{"formula": "4H-SiC", "sg": "P6_3mc", "case": "point defect Hf_C, 4H polytype, hexagonal (h) C site, neutral, Hf relaxed off the site, like an interstitial beside a vacancy, 1e20 defects/cm³, averaged over directions", "xc": "r2SCAN + T-matrix and Boltzmann transport", "remark": "this method missed its lab check", "lattice thermal conductivity at 200 K [W/(m K)]": 133, "lattice thermal conductivity at 400 K [W/(m K)]": 81.6, "lattice thermal conductivity at 600 K [W/(m K)]": 63.2}